First-principles data

Q: What does r²SCAN give for an O atom (bonded to 2 In and 1 Ga; 3.94 Å from the defect) at an O vacancy (charge +2; the missing O was bonded to 2 In and 1 Ga; nearest metals Ga at 1.7 Å, In at 2.5 Å, In at 2.7 Å, Zn at 3.1 Å and In at 3.4 Å) in amorphous InGaZnO4 of low density (4.75 g/cm³) (remark: such values missed their lab check; a learned potential made the glass)?
A: The quadrupole coupling C_Q of ¹⁷O is 4.46 MHz and the field-gradient asymmetry η is 0.66.

Q: What does HSE06 on r²SCAN geometries give for an O atom (bonded to 1 In and 2 Ga; 2.86 Å from the defect) at an O vacancy holding two H (charge +2; as one H on metal and a hydroxyl; the missing O was bonded to 2 In, 1 Ga and 1 Zn; nearest metals Ga at 1.8 Å, In at 2.2 Å, Zn at 2.5 Å, In at 2.5 Å and In at 3.6 Å) in amorphous In-Ga-Zn oxide (In:Ga:Zn = 2:3:1) (remark: such values missed their lab check; a learned potential made the glass)?
A: The quadrupole coupling C_Q of ¹⁷O is 4.72 MHz.

Task: estimate the HSE06 on r²SCAN geometries result for an O atom (bonded to 1 In, 1 Ga and 2 Zn; 2.86 Å from the defect) at an O vacancy holding one H (charge +1; as H on metal; the missing O was bonded to 3 Ga; nearest metals Ga at 1.9 Å, Ga at 2.3 Å, Ga at 2.3 Å, Zn at 2.5 Å and Ga at 3.4 Å) in amorphous In-Ga-Zn-O (In:Ga:Zn = 1:2:1) (remark: such values missed their lab check; a learned potential made the glass).
Answer: quadrupole coupling C_Q of ¹⁷O -3.78 MHz

Task: estimate the LAK on r²SCAN geometries result for an O atom (bonded to 2 In and 2 Ga; to 2 In and 1 Ga without the defect; 2.98 Å from the defect) at interstitial H (charge -1; as a hydroxyl; nearest metals Ga at 2.5 Å, In at 2.7 Å, In at 3.0 Å, In at 3.0 Å and In at 3.3 Å) in amorphous In-Ga-Zn oxide (In:Ga:Zn = 3:1:1) (remark: such values missed their lab check; a learned potential made the glass; it may ionize in a larger cell; metals trap two of the electrons, and in HSE06 such forms are almost never as stable as charge +1; includes a lasting rearrangement of the glass).
Answer: quadrupole coupling C_Q of ¹⁷O 2.34 MHz

Q: What does HSE06 on r²SCAN geometries give for an O atom (bonded to 1 In, 1 Ga and 2 Zn; 2.96 Å from the defect) at interstitial H (charge -1; as H on metal; nearest metals Zn at 1.7 Å, Zn at 1.7 Å, In at 2.5 Å, Ga at 3.0 Å and Zn at 3.2 Å) in amorphous In-Ga-Zn-O (In:Ga:Zn = 2:1:1) (remark: such values missed their lab check; a learned potential made the glass; usually not the lowest form at this charge)?
A: The quadrupole coupling C_Q of ¹⁷O is 3.52 MHz.

Task: estimate the LAK on r²SCAN geometries result for an O atom (bonded to 3 Ga; 3.05 Å from the defect) at an O vacancy (charge 0; the missing O was bonded to 2 In and 1 Ga; nearest metals Ga at 1.6 Å, In at 1.7 Å, In at 2.2 Å, Zn at 2.7 Å and Ga at 2.7 Å) in amorphous In-Ga-Zn oxide (In:Ga:Zn = 1:3:2) (remark: such values missed their lab check; a learned potential made the glass).
Answer: quadrupole coupling C_Q of ¹⁷O 4.57 MHz

Task: estimate the r²SCAN result for an O atom (bonded to 2 In and 2 Zn; 2.72 Å from the defect) at interstitial H (charge -1; as a hydroxyl; nearest metals Zn at 2.3 Å, Zn at 2.3 Å, Zn at 2.5 Å, In at 2.7 Å and In at 3.1 Å) in amorphous In-Ga-Zn-O (In:Ga:Zn = 4:2:3) (remark: such values missed their lab check; a learned potential made the glass; it may ionize in a larger cell; metals trap two of the electrons, and in HSE06 such forms are almost never as stable as charge +1; the sign means little, as η is near 1).
Answer: quadrupole coupling C_Q of ¹⁷O 2.17 MHz and field-gradient asymmetry η 0.90

Task: estimate the LAK on r²SCAN geometries result for an O atom (bonded to 4 In; 2.87 Å from the defect) at interstitial H (charge -1; as a hydroxyl; nearest metals Ga at 2.3 Å, In at 2.4 Å, In at 2.6 Å, Zn at 2.7 Å and In at 2.7 Å) in amorphous In-Ga-Zn-O (In:Ga:Zn = 4:1:1) (remark: such values missed their lab check; a learned potential made the glass; metals trap two of the electrons, and in HSE06 such forms are almost never as stable as charge +1).
Answer: quadrupole coupling C_Q of ¹⁷O 2.11 MHz

Q: What does LAK on r²SCAN geometries give for an O atom (bonded to 1 Ga and 3 Zn; 2.73 Å from the defect) at interstitial H (charge -1; as H on metal; nearest metals Zn at 1.5 Å, In at 2.0 Å, In at 3.3 Å, Zn at 3.6 Å and In at 3.7 Å) in amorphous In-Ga-Zn oxide (In:Ga:Zn = 1:1:2) (remark: such values missed their lab check; a learned potential made the glass; usually not the lowest form at this charge; includes a lasting rearrangement of the glass)?
A: The quadrupole coupling C_Q of ¹⁷O is 3.16 MHz.

Task: estimate the HSE06 on r²SCAN geometries result for an O atom (bonded to 2 In and 2 Zn; 3.13 Å from the defect) at interstitial H (charge +1; as a hydroxyl; nearest metals Zn at 2.5 Å, Zn at 2.5 Å, Zn at 2.5 Å, Zn at 2.6 Å and Zn at 2.7 Å) in indium zinc oxide (amorphous, 1 In per 3 Zn) (remark: such values missed their lab check; a learned potential made the glass).
Answer: quadrupole coupling C_Q of ¹⁷O -2.02 MHz

Q: What does r²SCAN give for an O atom (bonded to 2 In and 1 Ga at 2.02 to 2.07 Å) in indium gallium oxide (amorphous, 1 In per 2 Ga) (no defects, quench #1) (remark: such values missed their lab check; a learned potential made the glass)?
A: The quadrupole coupling C_Q of ¹⁷O is 5.34 MHz and the field-gradient asymmetry η is 0.41.

Q: What does HSE06 on r²SCAN geometries give for an O atom (neighbours In at 2.09 Å (which has 5 O), In at 2.09 Å (5 O), In at 2.15 Å (6 O); 2.42 Å from the defect) at an O vacancy (charge +2; the missing O was bonded to 3 In and 1 Ga; nearest metals Ga at 2.0 Å, In at 2.3 Å, In at 2.5 Å, In at 2.7 Å and In at 3.3 Å) in indium gallium oxide (amorphous, 1 In per 1 Ga) (remark: such values missed their lab check; a learned potential made the glass)?
A: The quadrupole coupling C_Q of ¹⁷O is 5.73 MHz and the field-gradient asymmetry η is 0.40.

Q: What does HSE06 on r²SCAN geometries give for an O atom (bonded to 3 In and 1 Ga; 3.04 Å from the defect) at an O vacancy holding one H (charge +1; as H on metal; the missing O was bonded to 2 In and 1 Ga; nearest metals Ga at 2.0 Å, In at 2.4 Å, In at 2.7 Å, In at 3.1 Å and In at 3.3 Å) in amorphous In-Ga-Zn-O (In:Ga:Zn = 10:1:1) (remark: such values missed their lab check; a learned potential made the glass)?
A: The quadrupole coupling C_Q of ¹⁷O is 3.88 MHz.

Task: estimate the HSE06 on r²SCAN geometries result for an O atom (bonded to 3 Zn at 1.83 to 1.89 Å) in amorphous In-Ga-Zn-O (In:Ga:Zn = 1:3:6) (no defects, quench #3) (remark: such values missed their lab check; a learned potential made the glass).
Answer: quadrupole coupling C_Q of ¹⁷O 5.20 MHz

Q: What does r²SCAN give for an O atom (bonded to 4 In; 3.41 Å from the defect) at an O vacancy holding one H (charge +1; as H on metal; the missing O was bonded to 3 In and 1 Ga; nearest metals Ga at 1.8 Å, In at 2.3 Å, In at 2.4 Å, In at 2.8 Å and In at 3.7 Å) in indium gallium oxide (amorphous, 3 In per 1 Ga) (remark: such values missed their lab check; a learned potential made the glass)?
A: The quadrupole coupling C_Q of ¹⁷O is 3.77 MHz and the field-gradient asymmetry η is 0.83.